Task: estimate the r2SCAN+rVV10 result for SnNb2S6 in P-3m1 (remark: without LO-TO splitting).
Answer: ω_max(Γ) 391 cm⁻¹